DFT results

formula  symmetry  case  functional  remark  result
bare rutile TiO2(110)  -  etch step *OH + *OH → *O + H2O(g) (H2O forming from OH and a neighbouring OH; once the site has reacted with 2 HBr), 1.15 nm² cell  HSE06-D3(BJ)//r2SCAN+rVV10  not checked against measurements; sensitive to the slab's thickness; the initial surface may have a lower form  overall reaction energy to the desorbed products 2.26 eV; ΔE_r for forming the adsorbed products, before they desorb 0.58 eV
the gas-phase dissociative electron attachment e⁻ + In(CH2SiMe3)Cl2 → InCl2 + CH2SiMe3⁻  -  -  r2SCAN-D4//ωB97X-D3(BJ)  not checked against measurements  0 K thermochemical threshold energy 1.81 eV
reaction Mo(acac)3(g) + 7/3 BH3(g) → Mo(s) + 7/3 BH2OC(CH3)(CHC(CH3)(O))(g) + 4/3 C2H4(g) + 2/3 CO2(g) + 5/6 H2(g)  -  acac: acetylacetonate  ωB97M-V with measured sublimation enthalpies  this method missed its lab check  enthalpy change of the reaction at 298 K -3.10 eV
the reactant complex of the gas-phase oxidative addition IrCl(CO)2 + NH3 → IrH(NH2)Cl(CO)2  -  singlet  ωB97X-D3(BJ)  -  S_rel (298 K, 1 bar, separated reactants as zero) -154.8 J/(mol K); Hirshfeld group charge Q of the atoms originating from the first reactant -0.30 e
amorphous In-Ga-Zn oxide (In:Ga:Zn = 1:3:6)  -  Ga atom (with a share of the trapped electrons; neighbours O at 1.83, 1.86 and 2.04 Å; nearest metal Ga at 2.41 Å; 1.7 Å from the defect) at an O vacancy holding one H (charge -1; as H on metal; the missing O was bonded to 1 In, 2 Ga and 1 Zn; nearest metals Ga at 1.7 Å, Ga at 1.7 Å, Zn at 1.9 Å, In at 2.6 Å and Ga at 3.2 Å)  HSE06 ΔSCF on r2SCAN geometries  not checked against measurements; a learned potential made the glass; metals trap two of the electrons, and in HSE06 such forms are almost never as stable as charge +1; without the cell's charged background, about 0.2 eV higher per unit of positive charge  gallium 2p core-level binding energy minus its mean value in the film without defects -0.66 eV
alpha-Al₂O₃  -  substitutional phosphorus impurity at the oxygen site, overall spin moment 1 μB when the defect charge is +4, 0 μB when it is +3  HISS  it has rearranged away from the named sites; an unsure charge correction; this method missed its lab check  trap level E_t − E_v (4+/3+) 3.65 eV; trap depth E_c − E_t (4+/3+) 5.80 eV
SrAu2  Imma  r2SCAN structure, axes a < b < c  HSE06 + Boltzmann transport with a constant relaxation time  the same calculation in r2SCAN missed its lab check on Hall coefficients for a constant mean free path  low-field ordinary Hall constant at 295 K for a field applied along the a direction (positive if hole-like) -3.65 ×10⁻¹⁰ m³/C; 295 K ordinary Hall coeff. (low field, B along b, − for electrons, + for holes) -0.711 ×10⁻¹⁰ m³/C; low-field ordinary Hall coeff. (295 K, B ∥ c, n-type negative) -2.45 ×10⁻¹⁰ m³/C; ordinary ⟨R_H⟩ (295 K, B → 0, orientation average) -2.27 ×10⁻¹⁰ m³/C
Ru (0001), bare  -  MoCl5 adsorbed on a full inhibitor layer of butanethiol (bound by BuSH → C4H9S* + ½ H2; 5.7 per nm²), 1.57 nm² of surface per supercell  rev-vdW-DF2//r2SCAN+rVV10  not checked against measurements; the adsorbed precursor is ionized, so this holds only at about one per cell  adsorption energy for molecular (undissociated) adsorption, negative if favorable -1.33 eV
HF-induced splitting of SiH₂(OH)-GeH₃ (SiGe model cluster) at its Si–Ge bond under aqueous conditions  -  with 3 extra explicit water molecules and 1 M etchant, via an associative route  ωB97M-V/SMD//B3LYP-D4  this method missed its lab check; ωB97M-V's barriers for Ge and SiGe are far above those from measured etch rates  gas-phase electronic component of the free-energy barrier at 25 °C 64.7 kJ/mol; continuum solvation contribution to ΔG‡ at 25 °C -51.6 kJ/mol; zero-point component ΔE_ZPE of the Gibbs activation energy at 25 °C 3.7 kJ/mol; thermal enthalpy correction to ΔG‡ (excluding ZPE) at 25 °C 2.1 kJ/mol; entropic contribution (−TΔS‡) to the Gibbs free energy of activation at 25 °C 40.9 kJ/mol
bare (111)-oriented iridium surface  -  Cl atom (in Cl3OW; bonded to W) of reacted WOCl4 (split into Cl3OW (on Ir) and Cl (on Ir)), surface coverage 0.98 nm⁻²  r2SCAN ΔSCF on r2SCAN+rVV10 geometries  not checked against measurements; other products may be lower; a charge-transfer final state, so the main line may lie higher  Cl 2p3/2 binding energy plus the adsorbate-free surface's work function minus the 2p3/2 binding energy of Cl bonded to W in gaseous WOCl₄ -2.03 eV; Cl 2p3/2 final-state shift (screening part only) vs. W-bonded Cl in WOCl₄(g), after adding the adsorbate-free surface work function -1.98 eV
amorphous indium-zinc oxide (5:1 In:Zn)  -  O atom (neighbours In at 2.08 Å (which has 5 O), In at 2.21 Å (6 O), In at 2.28 Å (6 O), In at 2.61 Å (5 O); 3.07 Å from the defect) at an O vacancy holding one H (charge +1; as H on metal; the missing O was bonded to 3 In; nearest metals In at 2.1 Å, In at 2.3 Å, In at 2.5 Å, In at 3.1 Å and In at 3.2 Å)  r2SCAN ΔSCF  not checked against measurements; a learned potential made the glass; without the cell's charged background, about 0.2 eV higher per unit of positive charge  oxygen 1s core-level binding energy minus its mean value in the film without defects -0.21 eV
a-InGaZnO (In:Ga:Zn = 4:2:3)  -  O atom (bonded to 2 Ga and 2 Zn at 1.84 to 2.37 Å), sample 2, generated by quenching, no defect introduced  HSE06 on r2SCAN geometries  such values missed their lab check; a learned potential made the glass  C_Q (e²qQ/h) of ¹⁷O -3.19 MHz
bare (111)-oriented rhodium surface  -  Se atom (bonded to 2 H, and to Rh of the surface) of intact adsorbed H2Se, surface coverage 1.01 nm⁻²  RPBE ΔSCF on r2SCAN+rVV10 geometries  not checked against measurements; at best metastable, as a reacted form is lower  Se 3d5/2 BE shift from Se with 2 bonded H neighbors in H₂Se vapor (WF of the adsorbate-free surface added) -1.39 eV
gaseous MoF3Cl2⁺  -  singlet, cation of: dichlorotrifluoromolybdenum  ωB97X-D3(BJ)  -  Hirshfeld charge on Mo 1.09 e; algebraically smallest Hirshfeld charge of an individual fluorine atom -0.13 e; most positive fluorine Hirshfeld atomic charge -0.10 e; net charge on each Cl atom from Hirshfeld population analysis 0.14 e
the gas-phase ligand exchange PtF6 + Si2H6 → PtHF5 + SiH3SiH2F  -  -  r2SCAN-D4//ωB97X-D3(BJ)  not checked against measurements; a species has a lower, rearranged form; strong spin-orbit coupling is left out  enthalpy change from reactants to products at 298 K -189.0 kJ/mol
cubic Cu₂O  No. 224  interstitial silicon atom  HSE  a lower state may be missing; a further charge may be stable; this method missed its lab check  q_min (lowest stable charge state) -1 e